Simulation summary

Pd7InGe2 (I4/mmm), (100) surface, 8.0 Å film
functional: DFT (r2SCAN)
average distance from each atom to its closest neighbor: 2.535 Å
geometric slab thickness excluding atomic radii: 6.134 Å
minimum interatomic distance: 2.455 Å

CaIrO₃ (R3̄), (0001) face, d_slab = 9.7 Å
functional: DFT (r2SCAN)
average distance from each atom to its closest neighbor: 2.056 Å
geometric slab thickness excluding atomic radii: 7.282 Å
minimum interatomic distance: 1.961 Å

Pd₅Zn₂Al (I4/mmm), (100) face, d_slab = 4.0 Å
functional: DFT (r2SCAN)
average distance from each atom to its closest neighbor: 2.552 Å
geometric slab thickness excluding atomic radii: 2.790 Å
minimum interatomic distance: 2.506 Å

ilmenite-type ZnSnO3 (R-3), (10-11) surface, 17.5 Å film
functional: hybrid DFT (HSE06)
average distance from each atom to its closest neighbor: 2.004 Å
geometric slab thickness excluding atomic radii: 17.34 Å
minimum interatomic distance: 1.893 Å

ordered PtS₀.₂₅SeTe₀.₇₅ (Pm), ultrathin sheet, 1L nanosheet
functional: r2SCAN+D3(BJ)
average distance from each atom to its closest neighbor: 2.535 Å
out-of-plane distance between the outermost atoms: 8.458 Å
cell parameter a: 3.790 Å
unit-cell parameter b: 6.557 Å

MgScRhPd, film, in (110) orientation,, thickness ≈ 11 Å, Cd substituted for the outermost Mg
functional: DFT-PBEsol
average distance from each atom to its closest neighbor: 2.672 Å
out-of-plane distance between the outermost atoms: 9.479 Å
shortest interatomic distance between a substituted site and the remainder of the film: 2.767 Å

SrIrNiZn (R3m), (112̄0) face, d_slab = 6.3 Å
functional: DFT (r2SCAN)
average distance from each atom to its closest neighbor: 2.538 Å
geometric slab thickness excluding atomic radii: 4.430 Å
minimum interatomic distance: 2.336 Å

MgYAu₄Zn₂, film, in (112̄0) orientation,, thickness ≈ 9 Å, Cd substituted for the outermost Au
functional: DFT-PBEsol
average distance from each atom to its closest neighbor: 2.707 Å
out-of-plane distance between the outermost atoms: 7.674 Å
shortest interatomic distance between a substituted site and the remainder of the film: 2.719 Å

LiInF₃ (P1̄), (001) face, d_slab = 13.2 Å
functional: DFT-PBEsol
average distance from each atom to its closest neighbor: 1.946 Å
geometric slab thickness excluding atomic radii: 12.32 Å
minimum interatomic distance: 1.854 Å

ordered PbCdS₁.₅Te₀.₅ (Cm), (010) face, d_slab = 6.1 Å
functional: DFT (r2SCAN)
average distance from each atom to its closest neighbor: 2.616 Å
geometric slab thickness excluding atomic radii: 5.124 Å
minimum interatomic distance: 2.485 Å

MgY₂S₃, film, in (100) orientation,, film thickness ~8 Å, {110}-oriented with respect to the parent cubic axes, Sc in place of the outermost Y
functional: DFT-PBEsol
average distance from each atom to its closest neighbor: 2.538 Å
out-of-plane distance between the outermost atoms: 5.839 Å
shortest interatomic distance between a substituted site and the remainder of the film: 2.461 Å

NaF₃ (R3̄m), (112̄0) face, d_slab = 5.6 Å
functional: hybrid DFT (HSE06)
average distance from each atom to its closest neighbor: 1.821 Å
geometric slab thickness excluding atomic radii: 3.615 Å
minimum interatomic distance: 1.667 Å

Mg₂Pd₂Ag₉Au₃ (Amm2)
functional: DFT (r2SCAN)
remark: doubtful: the k-mesh, or the interpolation on it, may be too coarse
average distance from each atom to its closest neighbor: 2.849 Å
cell parameter a: 5.704 Å
unit-cell parameter b: 5.699 Å
lattice constant c: 16.72 Å

Ti₃In₃Al₂, film, in (101̄0) orientation,, roughly 13 angstroms thick, using the ordered phase's crystallographic axes, outermost aluminum atoms replaced by rhodium
functional: DFT-PBEsol
average distance from each atom to its closest neighbor: 2.664 Å
out-of-plane distance between the outermost atoms: 11.04 Å
shortest interatomic distance between a substituted site and the remainder of the film: 2.439 Å

MgPdAu6 (Fmmm), (110) surface, 11.7 Å film
functional: DFT (r2SCAN)
average distance from each atom to its closest neighbor: 2.839 Å
geometric slab thickness excluding atomic radii: 9.463 Å
minimum interatomic distance: 2.770 Å

TiTaCN (R3m), (11-20) surface, 7.7 Å film
functional: DFT (r2SCAN)
average distance from each atom to its closest neighbor: 2.075 Å
geometric slab thickness excluding atomic radii: 6.230 Å
minimum interatomic distance: 2.008 Å

LaAg₃In₂ (P6₃/mmc), (101̄0) face, d_slab = 8.3 Å
functional: DFT (r2SCAN)
average distance from each atom to its closest neighbor: 2.888 Å
geometric slab thickness excluding atomic radii: 7.051 Å
minimum interatomic distance: 2.826 Å

Au₆GeBi₂ (P3̄m1), (101̄0) face, d_slab = 10.1 Å
functional: DFT-PBEsol
average distance from each atom to its closest neighbor: 2.686 Å
geometric slab thickness excluding atomic radii: 8.181 Å
minimum interatomic distance: 2.512 Å

MgAuSb, film, in (110) orientation,, roughly 11 angstroms thick, using the ordered phase's crystallographic axes, outermost magnesium atoms replaced by cadmium
functional: DFT-PBEsol
average distance from each atom to its closest neighbor: 2.752 Å
out-of-plane distance between the outermost atoms: 9.462 Å
shortest interatomic distance between a substituted site and the remainder of the film: 2.872 Å

Ti₆Sn₂O (P3̄m1), (0001) face, d_slab = 18.9 Å
functional: DFT (r2SCAN)
average distance from each atom to its closest neighbor: 2.273 Å
geometric slab thickness excluding atomic radii: 17.23 Å
minimum interatomic distance: 2.071 Å

TiFeIrGa (F4̄3m), (110) face, d_slab = 10.5 Å
functional: DFT (r2SCAN)
remark: doubtful
average distance from each atom to its closest neighbor: 2.536 Å
geometric slab thickness excluding atomic radii: 8.925 Å
minimum interatomic distance: 2.489 Å

Cr2Mn3Al (P4/mmm), (110) surface, 4.0 Å film
functional: DFT-PBEsol
remark: doubtful
average distance from each atom to its closest neighbor: 2.341 Å
geometric slab thickness excluding atomic radii: 2.962 Å
minimum interatomic distance: 2.275 Å

WPt₃Cu₂ (P4/mmm), (101) face, d_slab = 8.0 Å
functional: DFT (r2SCAN)
average distance from each atom to its closest neighbor: 2.557 Å
geometric slab thickness excluding atomic radii: 7.197 Å
minimum interatomic distance: 2.361 Å

HfV₆Sn₆ (P6/mmm), (101̄1) face, d_slab = 4.1 Å
functional: DFT (r2SCAN)
average distance from each atom to its closest neighbor: 2.592 Å
geometric slab thickness excluding atomic radii: 3.813 Å
minimum interatomic distance: 2.338 Å

Ta2NiSi2 (C2/m), (100) surface, 8.3 Å film
functional: DFT (r2SCAN)
average distance from each atom to its closest neighbor: 2.395 Å
geometric slab thickness excluding atomic radii: 7.588 Å
minimum interatomic distance: 2.232 Å

Ti4Ir3, (10-10) film, about 13 Å thick, with Zr for the outermost Ti
functional: DFT-PBEsol
average distance from each atom to its closest neighbor: 2.538 Å
out-of-plane distance between the outermost atoms: 12.78 Å
shortest interatomic distance between a substituted site and the remainder of the film: 2.619 Å

YbPdZn (Pnma), (001) surface, 11.7 Å film
functional: DFT (r2SCAN)
average distance from each atom to its closest neighbor: 2.678 Å
geometric slab thickness excluding atomic radii: 10.61 Å
minimum interatomic distance: 2.532 Å

ordered Cd₀.₅Zn₀.₅O (Cmc2₁), (010) face, d_slab = 19.0 Å
functional: hybrid DFT (HSE06)
average distance from each atom to its closest neighbor: 2.015 Å
geometric slab thickness excluding atomic radii: 17.55 Å
minimum interatomic distance: 1.930 Å

Hf₄ZrC₂N₃ (C2/m), (100) face, d_slab = 9.3 Å
functional: DFT (r2SCAN)
average distance from each atom to its closest neighbor: 2.150 Å
geometric slab thickness excluding atomic radii: 8.092 Å
minimum interatomic distance: 2.014 Å

Y2RuFe3 (P63/mmc), (10-10) surface, 4.4 Å film
functional: DFT-PBEsol
average distance from each atom to its closest neighbor: 2.523 Å
geometric slab thickness excluding atomic radii: 3.196 Å
minimum interatomic distance: 2.239 Å

Ni3Sn2Sb (Cmcm), (100) surface, 11.8 Å film
functional: DFT (r2SCAN)
average distance from each atom to its closest neighbor: 2.536 Å
geometric slab thickness excluding atomic radii: 9.859 Å
minimum interatomic distance: 2.495 Å

MgPd₂As, film, in (001) orientation,, roughly 8 angstroms thick, using the ordered phase's crystallographic axes, outermost magnesium atoms replaced by zinc
functional: DFT-PBEsol
average distance from each atom to its closest neighbor: 2.514 Å
out-of-plane distance between the outermost atoms: 7.316 Å
shortest interatomic distance between a substituted site and the remainder of the film: 2.624 Å